Calculated properties

Compound & Case & Method & Remark & Quadrupole coupling C_Q of ⁷¹Ga [MHz] \\
\hline
a-InGaZnO$_4$ obtained at a quenching rate of 270 K ps⁻¹ & Ga atom (bonded to 4 O; 3.80 Å from the defect) at an O vacancy (charge 0; the missing O was bonded to 2 In, 1 Ga and 1 Zn; nearest metals Ga at 1.6 Å, In at 1.9 Å, Zn at 2.0 Å, In at 2.3 Å and In at 3.6 Å) & HSE06 on r²SCAN geometries & such values missed their lab check; a learned potential made the glass & 12.8 \\